DFT results

HISS predicts that a F interstitial complexed with a substitutional Ge atom in diamond cubic silicon (net spin 1 μB at charge 0 and 0 μB at charge -1, in a metastable form at charge 0) (remark: one charge is never the lowest (negative U); the pair isn't bound at some charges; such barriers missed their lab check, and real ones can be far lower) has a classical barrier for electron capture at charge state 0 (configuration-coordinate diagram) of 1.00 eV.
ωB97M-V/C-PCM//B3LYP-D4 with no outer waters gives the aqueous half-reaction [TiOF2(OH)2]²⁻ + H2O + H⁺ + e⁻ ⇌ [TiF2(OH)3(H2O)]²⁻ (remark: the same calculation in ωB97M-V/SMD missed its lab check) a standard electrode potential vs SHE of -0.81 V.
rev-vdW-DF2 gives atomic O adsorbed on Ni/Si-terminated NiSi(111) precovered with 13.0 O per nm² (1.16 nm² cell) (remark: the surface itself rearranges; the layer rearranges into a lower form than its reference; the layer has a lower arrangement that the search missed; may include a further rebuilding of the surface) a shortest interfacial O–Si bond, adsorbate O to surface Si of 1.73 Å.
LAK ΔSCF on r2SCAN geometries predicts that a Ga atom (neighbours O at 1.92, 1.93, 2.01 and 2.09 Å; H at 1.55 Å; nearest metal Ga at 2.87 Å; 1.55 Å from the defect) at interstitial H (charge -1; as H on metal; nearest metals Ga at 1.6 Å, Ga at 2.3 Å, Ga at 2.6 Å, Ga at 3.0 Å and Ga at 3.2 Å) in amorphous Ga-Zn oxide (Ga:Zn = 5:1) (remark: not checked against measurements; a learned potential made the glass; usually not the lowest form at this charge; without the cell's charged background, about 0.2 eV higher per unit of positive charge) has a Ga 2p core-level shift (CLS) from the mean Ga binding energy in the pristine film of -0.45 eV.
r2SCAN+rVV10 gives a shorted capacitor of polar (Pca21) Hf0.5Zr0.5O2 (001) between Ti-ended TiN(111) electrodes (8 cation planes thick, ordered alloy, rock-salt TiN strained to fit the film, abrupt single-domain model, polarization counted from cubic fluorite, with V in place of all the outermost cations and 1/2 O added for each outermost cation at its top interface, polarized toward the top interface, planes counted from the interface that the polarization points away from) (remark: not checked against measurements) a g(EF) for cation layer 7 of 0.039 per eV per cation and a g(EF) for cation layer 8 of 1.1 per eV per cation.
HISS gives a near-interface O vacancy complexed with 2 H atoms at Al₂O₃/GaN(0001) (0.8 Å into the amorphous Al2O3 from interface 1, the Ga face, (0001), of GaN against Al2O3) (remark: one site in one model; not checked against measurements) a binding energy against dissociation into 2 free H atoms (positive = bound), with charge +1 conserved of 3.54 eV, a binding energy against dissociation into 2 free H atoms (positive = bound), with charge 0 conserved of 4.79 eV and an energy gained on binding 2 isolated hydrogen atoms, Fermi level at the CBM of GaN of 4.79 eV.
r2SCAN+rVV10 gives a Mg adatom on Pt(100) an exchange-reaction energy with a surface atom of 0.344 eV.
LAK on r2SCAN geometries gives a Ga atom (bonded to 4 O; 3.85 Å from the defect) at an O vacancy holding two H (charge +2; as one H on metal and a hydroxyl; the missing O was bonded to 2 Ga and 1 Zn; nearest metals Ga at 1.7 Å, Ga at 1.9 Å, Zn at 2.3 Å, Zn at 2.7 Å and Ga at 3.4 Å) in amorphous Ga-Zn oxide (Ga:Zn = 1:1) (remark: such values missed their lab check; a learned potential made the glass; the sign means little, as η is near 1) a NQCC C_Q for Ga-71 of -22.3 MHz.